Simulation summary

## ZrMoP (P-62m)
DFT-r2SCAN results
magnetic moment: 0.00 Bohr magnetons per atom

## Co2Rh4AsP2 (I4mm)
DFT-r2SCAN results
magnetic moment: 0.00 Bohr magnetons per atom

## SrRhGe (Pnma)
DFT-r2SCAN results
magnetic moment: 0.00 Bohr magnetons per atom

## Mg(IO3)2 (magnesium iodate) (P21)
DFT-r2SCAN results
magnetic moment: 0.00 Bohr magnetons per atom

## orthorhombic strontium hafnate (Pnma)
r2SCAN+rVV10 results
magnetic moment: 0.00 Bohr magnetons per atom

## CsBaRh4Ge4 (P4/mmm)
DFT-r2SCAN results
magnetic moment: 0.00 Bohr magnetons per atom

## Th16As2O29 (I-42m)
DFT-r2SCAN results
magnetic moment: 0.00 Bohr magnetons per atom

## Cs6LaSc(AsO4)4 (C2/m)
DFT-r2SCAN results
magnetic moment: 0.00 Bohr magnetons per atom

## La7Te8 (Fm-3m)
r2SCAN+rVV10 results
magnetic moment: 0.00 Bohr magnetons per atom

## ZrI (zirconium monoiodide) (R-3m)
optB86b-vdW results
magnetic moment: 0.00 Bohr magnetons per atom

## alpha-titanium nitride iodide
r2SCAN+D4 results
magnetic moment: 0.00 Bohr magnetons per atom

## TaIrGe (F-43m)
r2SCAN+rVV10 results
magnetic moment: 0.00 Bohr magnetons per atom